Calculated properties

An O atom (neighbours Ga at 1.90 Å (which has 4 O), Ga at 2.06 Å (5 O), In at 2.17 Å (5 O), In at 2.27 Å (5 O); 3.26 Å from the defect) at an O vacancy (charge +2; the missing O was bonded to 1 In, 1 Ga and 2 Zn; nearest metals Zn at 2.1 Å, Zn at 2.2 Å, Ga at 2.2 Å, In at 2.3 Å and Ga at 2.9 Å) in amorphous InGaZnO4 (cooled at 3 K/ps) (1 eV broadening, energy scale calibrated to ZnO's measured peak) was studied in LAK with a full core hole on r2SCAN geometries (remark: such values missed their lab check; a learned potential made the glass), where its onset of the O K-edge absorption (where the cross-section reaches 0.25 Mb) equals 532.20 eV, its centroid of the O K-edge absorption (over 528 to 548 eV) equals 538.58 eV, its peak energy of the O K-edge absorption (1st of 3 peaks) equals 533.7 eV, its peak energy of the O K-edge absorption (2nd of 3 peaks) equals 536.1 eV and its peak energy of the O K-edge absorption (3rd of 3 peaks) equals 545.1 eV.